anatase (TiO2)_8 containing 1 substitutional Ge at Ti positions, P-42m phase, no external stress / r2SCAN+rVV10 (remark: not checked against measurements) / lattice constant along the shortest axis: 3.757 angstrom / second-longest unit-cell edge: 3.757 angstrom / lattice constant along the longest crystallographic axis: 9.538 angstrom / V_f.u.: 33.66 Å³ / maximum displacement from an ideal lattice site: 0.08 angstrom
NaNbO3 crystallizing in the ilmenite structure type, R-3 phase, no external stress / r2SCAN+rVV10 (remark: not checked against measurements; the ilmenite-type cell's phonons weren't tested) / lattice constant along the shortest axis: 5.328 angstrom / second-longest unit-cell edge: 5.328 angstrom / lattice constant along the longest crystallographic axis: 15.360 angstrom / V_f.u.: 62.93 Å³ / maximum displacement from an ideal lattice site: 0.06 angstrom
8-formula-unit cell of brookite TiO2 with 7 Ge substituted for Ti, single stress-free SQS cell, P1 / r2SCAN+rVV10 (remark: not checked against measurements; the brookite cell's phonons weren't tested) / lattice constant along the shortest axis: 5.009 angstrom / second-longest unit-cell edge: 5.305 angstrom / lattice constant along the longest crystallographic axis: 8.837 angstrom / V_f.u.: 29.35 Å³ / maximum displacement from an ideal lattice site: 0.08 angstrom
brookite TiO2 with 6 Sn for Ti in 8 formula units, one quasi-random cell, stress-free, space group Pc / r2SCAN+rVV10 (remark: not checked against measurements; the brookite cell's phonons weren't tested) / lattice constant along the shortest axis: 5.399 angstrom / second-longest unit-cell edge: 5.646 angstrom / lattice constant along the longest crystallographic axis: 9.525 angstrom / V_f.u.: 36.29 Å³ / maximum displacement from an ideal lattice site: 0.14 angstrom
TiO2 in the α-PbO2 structure with 1 Ti replaced by Te in a cell of 8 formula units, P1, zero stress / r2SCAN+rVV10 (remark: not checked against measurements; the α-PbO2-type cell's phonons weren't tested) / lattice constant along the shortest axis: 4.635 angstrom / second-longest unit-cell edge: 4.956 angstrom / lattice constant along the longest crystallographic axis: 5.523 angstrom / V_f.u.: 31.71 Å³ / maximum displacement from an ideal lattice site: 0.28 angstrom
defect-pyrochlore-type AgTaO3, F-43m phase, no external stress / r2SCAN+rVV10 (remark: not checked against measurements; the defect-pyrochlore cell's phonons weren't tested) / lattice constant along the shortest axis: 10.383 angstrom / second-longest unit-cell edge: 10.383 angstrom / lattice constant along the longest crystallographic axis: 10.383 angstrom / V_f.u.: 69.97 Å³ / maximum displacement from an ideal lattice site: 0.39 angstrom
anatase TiO2 with 1 Al for Ti and 1 Ta for Ti in 8 formula units, lowest arrangement found, stress-free, space group P-42m / r2SCAN+rVV10 (remark: not checked against measurements) / lattice constant along the shortest axis: 3.769 angstrom / second-longest unit-cell edge: 3.769 angstrom / lattice constant along the longest crystallographic axis: 9.559 angstrom / V_f.u.: 33.94 Å³ / maximum displacement from an ideal lattice site: 0.05 angstrom
ilmenite-type LaErO3, stress-free, space group R-3 / r2SCAN+rVV10 (remark: not checked against measurements; the ilmenite-type cell's phonons weren't tested) / lattice constant along the shortest axis: 5.924 angstrom / second-longest unit-cell edge: 5.924 angstrom / lattice constant along the longest crystallographic axis: 15.359 angstrom / V_f.u.: 77.79 Å³ / maximum displacement from an ideal lattice site: 0.15 angstrom
brookite TiO2 with 4 Ga for Ti and 2 O vacancies in 8 formula units, space group P21, fully optimized lattice, most stable atomic arrangement found / r2SCAN+rVV10 (remark: not checked against measurements; the brookite cell's phonons weren't tested) / lattice constant along the shortest axis: 5.131 angstrom / second-longest unit-cell edge: 5.490 angstrom / lattice constant along the longest crystallographic axis: 9.645 angstrom / V_f.u.: 33.77 Å³ / maximum displacement from an ideal lattice site: 0.94 angstrom
anatase-phase TiO2 with 2 Sc substituted for Ti and 1 O atom removed in a cell of 16 formula units, most stable configuration found, stress-free, Pm symmetry / r2SCAN+rVV10 (remark: not checked against measurements) / lattice constant along the shortest axis: 3.786 angstrom / second-longest unit-cell edge: 3.793 angstrom / lattice constant along the longest crystallographic axis: 9.717 angstrom / V_f.u.: 34.89 Å³ / maximum displacement from an ideal lattice site: 0.44 angstrom
4H hexagonal SrHfO3, stress-free, space group P31c / r2SCAN+rVV10 (remark: not checked against measurements; the 4H hexagonal cell's phonons weren't tested) / lattice constant along the shortest axis: 5.852 angstrom / second-longest unit-cell edge: 5.852 angstrom / lattice constant along the longest crystallographic axis: 9.989 angstrom / V_f.u.: 74.07 Å³ / maximum displacement from an ideal lattice site: 0.93 angstrom
BaCeO3 crystallizing in the ilmenite structure type, R-3 phase, no external stress / r2SCAN+rVV10 (remark: not checked against measurements; the ilmenite-type cell's phonons weren't tested) / lattice constant along the shortest axis: 6.172 angstrom / second-longest unit-cell edge: 6.172 angstrom / lattice constant along the longest crystallographic axis: 16.648 angstrom / V_f.u.: 91.54 Å³ / maximum displacement from an ideal lattice site: 0.14 angstrom